C54 TiSi2 (space group Fddd), (100) surface, 7.2 Å film by DFT-r2SCAN → workfunction 3.92 eV [measured: TiSi2 (Fddd): work function 3.95 eV]
BaTi2As2O (space group P4/mmm), Mn substituting for Ti, 1 in 8 by DFT-PBE → D(E) averaged from about 0.4 eV below to about 0.4 eV above E_F 0.552 states/eV per atom, spin polarization near the Fermi level -6.76 %, total spin magnetic moment of the cell 1.532 μB, largest local spin magnetic moment μ_spin 3.022 μB
TiC, slab model of the (001) surface, about 11 Å thick, with Nb for the outermost Ti by vdW-DF2 → workfunction 3.58 eV
KLaTi2O6(1 0 0) surface (space group I-42m), 5.5 Å film by DFT-PBE → electron affinity 1.89 eV
AlGaF6 (space group R-3), neutral F self-interstitial (F_i), 32-atom cell by PBE0@PBE → calculated HOMO-LUMO energy gap ΔE_HL 4.922 eV, largest local spin magnetic moment μ_spin 0.567 μB
ReSTe (space group F-43m), (001) surface, 5.0 Å film by DFT-PBEsol → average nearest-neighbor distance ⟨d_NN⟩ 2.445 Å, vertical distance between the film's topmost and bottommost nuclei 3.316 Å, minimum distance between any two atoms 2.297 Å
B2 CoFe(1 1 0) surface (space group Pm-3m), 9.9 Å film by SevenNet-0 (machine-learned potential) → γ_surf 2.05 J m-2
NiAl4 (space group I4/m), (001) surface, 7.7 Å film by DFT-PBE → γ_surf 0.85 J m-2